Computed values

crystal & space group & system & theory & remark & emission width at 300 K (electron capture at charge 0) [eV] \\
\hline
BaLa2PtO5 & P4/mbm & Mg on La's site & r²SCAN with HSE06 band edges & further charges may be stable & 0.53 \\